PBEsol on HSE06 geometries run on wurtzite gallium nitride, Mn_Ga-Zn_Ga associate, charge 0, spin 3/2, about Cs symmetry, nucleus: Ga with 4 N at 1.93 to 2.00 Å, 3.18 Å from the atom with the most spin finished: nuclear quadrupole coupling constant (NQCC) of gallium-69 = 16.5 MHz, spin-up minus spin-down electron count in the atom's Voronoi cell = 0.006 electrons